DFT results

## dissociation of adsorbed AlH(CH3)2Cl into adsorbed AlH(CH3)2 and Cl on the Al/Rh-terminated RhAl(110) surface
optB88-vdW//rev-vdW-DF2 results
remark: the same calculation in rev-vdW-DF2 missed its lab check; a bond is so stretched that an adsorbate may be little more than its pieces; the barrier may be far too high, as the path may not begin at the reactant's lowest pose; only an estimate, as no saddle converged
activation barrier relative to the adsorbed reactant: 0.29 eV

## vacancy-compensated Sr-doped HfO2 (monoclinic, P21/c) with 3.12% Sr on cation sites and 1.56% vacancies on O sites, in-plane lattice fixed to the polar phase's (111) plane at +2% biaxial strain, most stable orientation of this phase, one Hf31SrO63 special quasirandom structure
r2SCAN+rVV10 results
calculated density: 10.295 g cm⁻³
effective polar phonon frequency: 334 cm-1

## non-crystalline SiO2 with 4.1 surface OH groups per square nanometer, reaction OH* + CF3COOH → O2CCF3* + H2O, cell footprint 1.45 nm²
ωB97M-V//r2SCAN+rVV10 with a CCSD(T) cluster correction results
remark: not checked against measurements; one patch of a glass that a learned potential made; the slab has a lower form
final-state energy with products adsorbed, relative to reactants at infinite separation: -0.52 eV
reaction energy from the separated reactants to the separated products: 0.06 eV
gaseous product desorption energy: 0.58 eV

## I atom transfer from adsorbed SiClI2 to the Si-terminated TaSi2(10-12) surface, leaving SiClI*
rev-vdW-DF2 results
remark: not checked against measurements; the surface itself rearranges
energy of reaction with all species adsorbed separately: -0.41 eV

## C-for-Si substitution in the near-interface region of SiO2 on polar-oriented 4H-SiC, 0.8 Å from the SiO2/4H-SiC(0001) Si-face interface (interface 1), on the 4H-SiC side
r2SCAN results
remark: one site in one model; includes a wider rearrangement of the stack; the same calculation in HSE06 missed its lab check
+2/0 trap level above the valence band edge of 4H-SiC: 0.18 eV

## Al(CH3)F2* → Al(CH3)F* + F* on Mo(110)
rev-vdW-DF2 results
remark: this method puts whole depositions too far uphill
energy of reaction with all species adsorbed separately: 0.49 eV

## perovskite SrTiO3/SrHfO3 (111) superlattice, 2/2 cation-layer stacking, stress-free
LDA results
remark: not checked against measurements
ΔE vs. 0.5 SrTiO3 (perovskite) + 0.5 SrHfO3 (perovskite): 83.6 meV per formula unit

## clean Cu(111) single-crystal surface, ordered monolayer of the carboxylic acid C13H26O2 (R-COOH → RCOO* + ½ H2, R = dodecyl), Γ = 4.55 molecules nm⁻², 1/cell
optB88-vdW on rev-vdW-DF2 geometries results
remark: not checked against measurements
monolayer formation energy per molecule from the uncoated substrate and the vapor (negative values favorable): -2.08 eV

## short-circuited Ru(0001)/Hf0.5Zr0.5O2(111)/Ru(0001) capacitor with a polar Pca2_1 film, 6 cation planes thick, ordered alloy, at -2% biaxial strain, hcp Ru strained to fit the film, abrupt single-domain model, polarization counted from cubic fluorite, planes counted from the interface that the polarization points away from
r2SCAN+rVV10 results
remark: not checked against measurements
local density of states at the Fermi energy in cation plane 1: 0.080 per eV per cation
local density of states at the Fermi energy in cation plane 2: 0.0044 per eV per cation
local density of states at the Fermi energy in cation plane 3: 0.00022 per eV per cation
local density of states at the Fermi energy in cation plane 4: 0.00029 per eV per cation
local density of states at the Fermi energy in cation plane 5: 0.0054 per eV per cation
local density of states at the Fermi energy in cation plane 6: 0.12 per eV per cation

## gas-phase dissociation TeMe2 → TeMe + CH3
ωB97M-V//ωB97X-D3(BJ) results
remark: not checked against measurements
bond cleavage energy at 0 K: 2.19 eV

## one S atom filling a single Si vacancy in the top atomic layer of the Si-terminated (111) facet of NiSi2
RPBE on rescaled rev-vdW-DF2 geometries results
remark: the same calculation in rev-vdW-DF2 missed its lab check on pure metals
S_Si defect formation energy with chemical potentials from gas-phase H2S minus H2 for S and the elemental solid for Si: 0.27 eV
energy of segregation from the corresponding site 4.6 Å deep to this site (negative if favorable): -1.37 eV

## HfCl4 adsorbed on Si(111), with one H on each top Si atom, coverage 0.87 per nm², intact
HSE06-D3//r2SCAN+rVV10 results
remark: not checked against measurements
Ead (negative values indicate attraction to the surface): -0.57 eV

## gaseous VH4, name: vanadium tetrahydride
CCSD(T)//ωB97X-D3(BJ) results
remark: not checked against measurements; spin-contaminated
adiabatic ionization potential with rearrangement of the cation: 6.76 eV
anion VDE: 2.69 eV

## gas-phase dissociative electron attachment e⁻ + BMe2(OMe) → BMe2 + OCH3⁻
CCSD(T)//ωB97X-D3(BJ) results
remark: not checked against measurements
0 K thermochemical threshold energy: 4.36 eV

## a (001) superlattice of rutile TiO2 and GeO2, 2 and 1 cation planes in turn, stress-free
r2SCAN+rVV10 results
remark: not checked against measurements
energy with respect to 0.667 rutile TiO2 + 0.333 rutile GeO2: 73.0 meV per formula unit

## InGaZnO4 with an amorphous structure, nearest metal to an H on metal at an O vacancy holding one H (charge +1)
r2SCAN results
remark: such values missed their lab check; a learned potential made the glass; some sites include a lasting rearrangement of the glass
mean absolute ⁷¹Ga NQCC (C_Q) across 22 sites where that atom is Ga: 14.4 MHz
absolute ⁷¹Ga C_Q (lowest of 22 sites where that metal is Ga): 5.6 MHz
⁷¹Ga QCC magnitude (C_Q), max. of 22 sites where the metal is Ga: 21.5 MHz
1σ dispersion of the absolute quadrupole coupling constant C_Q of gallium-71 over 22 sites occupied by gallium: 4.6 MHz
size of the quadrupole coupling C_Q of ⁷¹Ga (mean over the 15 sites where it's bonded to 3 O and 1 H): 12.9 MHz
size of the quadrupole coupling C_Q of ⁷¹Ga (mean over the 7 sites where it's bonded to 4 O and 1 H): 17.7 MHz